First-principles data

Calculations on UCe$_2$N$_4$ [No. 55] with DFT (r2SCAN) yield a per-atom electron population of the occupied Ce(5d) states of 1.5, a barycentre of the filled part of the Ce 5d band referenced to the Fermi energy of -3.50 eV, a per-atom electron population of the occupied Ce(4f) states of 1.1, a barycentre of the filled part of the Ce 4f band referenced to the Fermi energy of -0.86 eV, a per-atom electron population of the occupied U(6d) states of 1.8 and a barycentre of the filled part of the U 6d band referenced to the Fermi energy of -4.02 eV. Calculations on CrMn$_2$S$_6$ [No. 12] with r2SCAN+rVV10 yield a per-atom electron population of the occupied Mn(3d) states of 5.2, a barycentre of the filled part of the Mn 3d band referenced to the Fermi energy of -3.47 eV, a per-atom electron population of the occupied Cr(3d) states of 4.8, a barycentre of the filled part of the Cr 3d band referenced to the Fermi energy of -2.23 eV, a per-atom electron population of the occupied S(3p) states of 4.5 and a barycentre of the filled part of the S 3p band referenced to the Fermi energy of -3.01 eV. With DFT (r2SCAN), we obtain for Al$_6$GaAuLa$_2$ [No. 99] a per-atom electron population of the occupied La(5d) states of 2.2, a barycentre of the filled part of the La 5d band referenced to the Fermi energy of -2.54 eV, a per-atom electron population of the occupied La(4f) states of 0.2, a barycentre of the filled part of the La 4f band referenced to the Fermi energy of -1.66 eV, a per-atom electron population of the occupied Au(5d) states of 9.5 and a barycentre of the filled part of the Au 5d band referenced to the Fermi energy of -5.92 eV. Calculations on Zr6C3O2 [C2/m] with DFT (r2SCAN) yield a per-atom electron population of the occupied Zr(4d) states of 2.8, a barycentre of the filled part of the Zr 4d band referenced to the Fermi energy of -3.37 eV, a per-atom electron population of the occupied C(2p) states of 3.3, a barycentre of the filled part of the C 2p band referenced to the Fermi energy of -3.72 eV, a per-atom electron population of the occupied O(2p) states of 4.9 and a barycentre of the filled part of the O 2p band referenced to the Fermi energy of -6.89 eV. Calculations on Ga$_2$Pd$_2$Ir [No. 65] with DFT (r2SCAN) yield a per-atom electron population of the occupied Ga(4p) states of 2.1 and a barycentre of the filled part of the Ga 4p band referenced to the Fermi energy of -4.81 eV. With DFT (r2SCAN), we obtain for AlZnHf$_6$ [No. 123] a per-atom electron population of the occupied Hf(5d) states of 3.2, a barycentre of the filled part of the Hf 5d band referenced to the Fermi energy of -1.66 eV, a per-atom electron population of the occupied Zn(3d) states of 9.9, a barycentre of the filled part of the Zn 3d band referenced to the Fermi energy of -6.97 eV, a per-atom electron population of the occupied Al(3p) states of 2.4 and a barycentre of the filled part of the Al 3p band referenced to the Fermi energy of -2.57 eV. Calculations on RuY$_2$Si$_2$ [No. 12] with DFT (r2SCAN) yield a per-atom electron population of the occupied Y(4d) states of 2.1, a barycentre of the filled part of the Y 4d band referenced to the Fermi energy of -2.28 eV, a per-atom electron population of the occupied Ru(4d) states of 7.5, a barycentre of the filled part of the Ru 4d band referenced to the Fermi energy of -2.53 eV, a per-atom electron population of the occupied Si(3p) states of 2.9 and a barycentre of the filled part of the Si 3p band referenced to the Fermi energy of -2.99 eV. Calculations on WMg$_2$CaO$_6$ [No. 146] with DFT (r2SCAN) yield a per-atom electron population of the occupied W(5d) states of 3.0, a W 5d-band center vs. VBM (occupied states) of -4.22 eV, a per-atom electron population of the occupied O(2p) states of 5.2 and an O 2p-band center vs. VBM (occupied states) of -2.03 eV. Calculations on Al$_3$Ac$_2$Si [No. 25] with DFT (r2SCAN) yield a per-atom electron population of the occupied Si(3p) states of 3.0 and a barycentre of the filled part of the Si 3p band referenced to the Fermi energy of -2.86 eV. Calculations on CuPH$_2$Se$_4$ [No. 1] with DFT (r2SCAN) yield a per-atom electron population of the occupied Cu(3d) states of 9.8, a Cu 3d-band center vs. VBM (occupied states) of -1.63 eV, a per-atom electron population of the occupied P(3p) states of 3.0, a per-atom electron population of the occupied H(1s) states of 0.7, a H 1s-band center vs. VBM (occupied states) of -5.80 eV and a per-atom electron population of the occupied Se(4p) states of 4.4. Calculations on La$_5$SrTe$_6$ [No. 12] with r2SCAN+rVV10 yield a per-atom electron population of the occupied La(5d) states of 2.2, a per-atom electron population of the occupied La(4f) states of 0.2, a barycentre of the filled part of the La 4f band referenced to the Fermi energy of -2.06 eV, a per-atom electron population of the occupied Te(5s) states of 1.6, a barycentre of the filled part of the Te 5s band referenced to the Fermi energy of -12.24 eV and a per-atom electron population of the occupied Te(5p) states of 4.5. With r2SCAN+U+rVV10, we obtain for Cr$_2$MgF$_{12}$ [No. 2] a per-atom electron population of the occupied Cr(3d) states of 3.6, a Cr 3d-band center vs. VBM (occupied states) of -4.65 eV, a per-atom electron population of the occupied F(2p) states of 5.5 and a F 2p-band center vs. VBM (occupied states) of -3.16 eV. Calculations on In(SH)S [Pmn21] with DFT (r2SCAN) yield a per-atom electron population of the occupied In(5s) states of 0.9, an In 5s-band center vs. VBM (occupied states) of -5.88 eV, a per-atom electron population of the occupied In(5p) states of 1.5, a per-atom electron population of the occupied H(1s) states of 0.6, a H 1s-band center vs. VBM (occupied states) of -5.07 eV and a per-atom electron population of the occupied S(3p) states of 4.6. With r2SCAN+rVV10, we obtain for GaK$_3$Cl$_6$ [No. 36] a per-atom electron population of the occupied K(3p) states of 6.0, a K 3p-band center vs. VBM (occupied states) of -11.77 eV, a per-atom electron population of the occupied Ga(4s) states of 0.8, a Ga 4s-band center vs. VBM (occupied states) of -9.00 eV, a per-atom electron population of the occupied Ga(4p) states of 1.5 and a per-atom electron population of the occupied Cl(3p) states of 5.6. Calculations on K2MnIn2O6 [C2/m] with r2SCAN+U yield a per-atom electron population of the occupied K(3p) states of 5.9, a K 3p-band center vs. VBM (occupied states) of -12.18 eV, a per-atom electron population of the occupied Mn(3d) states of 4.8, a Mn 3d-band center vs. VBM (occupied states) of -3.44 eV, a per-atom electron population of the occupied In(5s) states of 0.6 and an In 5s-band center vs. VBM (occupied states) of -4.33 eV. Calculations on GdOsB2 [Pnma] with DFT (r2SCAN) yield a per-atom electron population of the occupied Gd(5d) states of 2.2, a barycentre of the filled part of the Gd 5d band referenced to the Fermi energy of -3.10 eV, a per-atom electron population of the occupied Gd(4f) states of 7.1, a barycentre of the filled part of the Gd 4f band referenced to the Fermi energy of -4.28 eV, a per-atom electron population of the occupied Os(5d) states of 6.8 and a barycentre of the filled part of the Os 5d band referenced to the Fermi energy of -3.07 eV. With DFT (r2SCAN), we obtain for NbTi$_4$C$_3$N$_2$ [No. 166] a per-atom electron population of the occupied Ti(3d) states of 2.5, a barycentre of the filled part of the Ti 3d band referenced to the Fermi energy of -3.91 eV, a per-atom electron population of the occupied Nb(4d) states of 3.7, a barycentre of the filled part of the Nb 4d band referenced to the Fermi energy of -4.28 eV, a per-atom electron population of the occupied C(2p) states of 3.3 and a barycentre of the filled part of the C 2p band referenced to the Fermi energy of -4.02 eV. Calculations on Rb2PbCe2S6 [C2/m] with r2SCAN+rVV10 yield a per-atom electron population of the occupied Rb(4p) states of 6.0, a Rb 4p-band center vs. VBM (occupied states) of -10.16 eV, a per-atom electron population of the occupied Pb(6s) states of 1.9, a Pb 6s-band center vs. VBM (occupied states) of -6.07 eV, a per-atom electron population of the occupied Pb(6p) states of 1.5 and a per-atom electron population of the occupied Ce(5d) states of 2.1. With DFT (r2SCAN), we obtain for Am$_2$CN$_2$Cl$_2$ [No. 12] a per-atom electron population of the occupied Am(6d) states of 1.0, an Am 6d-band center vs. VBM (occupied states) of -6.19 eV, a per-atom electron population of the occupied Am(5f) states of 6.9, an Am 5f-band center vs. VBM (occupied states) of -0.46 eV, a per-atom electron population of the occupied C(2p) states of 1.9 and a C 2p-band center vs. VBM (occupied states) of -7.87 eV. With r2SCAN+rVV10, we obtain for RbTlS2 [I4/mcm] a per-atom electron population of the occupied Rb(4p) states of 6.0, a Rb 4p-band center vs. VBM (occupied states) of -10.04 eV, a per-atom electron population of the occupied Tl(6s) states of 1.2, a Tl 6s-band center vs. VBM (occupied states) of -5.89 eV, a per-atom electron population of the occupied Tl(6p) states of 1.5 and a per-atom electron population of the occupied S(3p) states of 4.8. Calculations on NaBi(CO3)2 [C2/c] with DFT (r2SCAN) yield a per-atom electron population of the occupied Bi(6s) states of 1.9, a Bi 6s-band center vs. VBM (occupied states) of -8.30 eV, a per-atom electron population of the occupied Bi(6p) states of 1.3, a Bi 6p-band center vs. VBM (occupied states) of -4.44 eV, a per-atom electron population of the occupied C(2p) states of 1.4 and a C 2p-band center vs. VBM (occupied states) of -6.00 eV. With DFT (r2SCAN), we obtain for Zn$_3$Mg [No. 166] a per-atom electron population of the occupied Zn(3d) states of 10 and a barycentre of the filled part of the Zn 3d band referenced to the Fermi energy of -8.07 eV. With DFT (r2SCAN), we obtain for Cu$_2$AgTeSe [No. 11] a per-atom electron population of the occupied Te(5p) states of 4.6, a barycentre of the filled part of the Te 5p band referenced to the Fermi energy of -3.36 eV, a per-atom electron population of the occupied Se(4p) states of 4.8 and a barycentre of the filled part of the Se 4p band referenced to the Fermi energy of -3.36 eV. Calculations on AlPd$_4$NiP [No. 123] with DFT (r2SCAN) yield a per-atom electron population of the occupied P(3p) states of 3.6 and a barycentre of the filled part of the P 3p band referenced to the Fermi energy of -5.26 eV. Calculations on Al$_9$Ir$_3$Sc$_2$ [No. 63] with DFT (r2SCAN) yield a per-atom electron population of the occupied Sc(3d) states of 2.0, a barycentre of the filled part of the Sc 3d band referenced to the Fermi energy of -1.85 eV, a per-atom electron population of the occupied Ir(5d) states of 8.2, a barycentre of the filled part of the Ir 5d band referenced to the Fermi energy of -3.37 eV, a per-atom electron population of the occupied Al(3p) states of 2.2 and a barycentre of the filled part of the Al 3p band referenced to the Fermi energy of -3.76 eV. Calculations on C14H12N2O4 [P-1] with r2SCAN+rVV10 yield a per-atom electron population of the occupied C(2p) states of 2.7, a C 2p-band center vs. VBM (occupied states) of -4.61 eV, a per-atom electron population of the occupied H(1s) states of 0.7, a H 1s-band center vs. VBM (occupied states) of -5.63 eV, a per-atom electron population of the occupied O(2p) states of 4.7 and an O 2p-band center vs. VBM (occupied states) of -3.14 eV. With DFT (r2SCAN), we obtain for Ni7GaB2 [I4/mmm] a per-atom electron population of the occupied Ni(3d) states of 8.8, a barycentre of the filled part of the Ni 3d band referenced to the Fermi energy of -2.03 eV, a per-atom electron population of the occupied Ga(4s) states of 1.3, a barycentre of the filled part of the Ga 4s band referenced to the Fermi energy of -7.70 eV, a per-atom electron population of the occupied Ga(4p) states of 2.5 and a barycentre of the filled part of the Ga 4p band referenced to the Fermi energy of -4.25 eV. With DFT (r2SCAN), we obtain for RuTiTe [No. 216] a per-atom electron population of the occupied Te(5p) states of 4.2 and a Te 5p-band center vs. VBM (occupied states) of -4.62 eV. Calculations on Fe$_{12}$Hf$_2$P$_7$ [No. 174] with DFT (r2SCAN) yield a per-atom electron population of the occupied Hf(5d) states of 3.2, a barycentre of the filled part of the Hf 5d band referenced to the Fermi energy of -3.31 eV, a per-atom electron population of the occupied Fe(3d) states of 6.9, a barycentre of the filled part of the Fe 3d band referenced to the Fermi energy of -2.26 eV, a per-atom electron population of the occupied P(3p) states of 3.7 and a barycentre of the filled part of the P 3p band referenced to the Fermi energy of -5.48 eV. With DFT (r2SCAN), we obtain for GdRaB$_{12}$ [No. 123] a per-atom electron population of the occupied Gd(5d) states of 1.6, a barycentre of the filled part of the Gd 5d band referenced to the Fermi energy of -4.38 eV, a per-atom electron population of the occupied Gd(4f) states of 7.1, a barycentre of the filled part of the Gd 4f band referenced to the Fermi energy of -6.39 eV, a per-atom electron population of the occupied B(2p) states of 2.5 and a barycentre of the filled part of the B 2p band referenced to the Fermi energy of -5.43 eV. Calculations on Ga$_3$Ir$_2$Hf$_3$ [No. 189] with DFT (r2SCAN) yield a per-atom electron population of the occupied Ga(4p) states of 2.3 and a barycentre of the filled part of the Ga 4p band referenced to the Fermi energy of -3.20 eV. Calculations on C$_{13}$H$_{12}$BF$_2$N$_3$ [No. 2] with r2SCAN+rVV10 yield a per-atom electron population of the occupied N(2p) states of 3.2, a N 2p-band center vs. VBM (occupied states) of -5.60 eV, a per-atom electron population of the occupied F(2p) states of 5.5 and a F 2p-band center vs. VBM (occupied states) of -5.39 eV.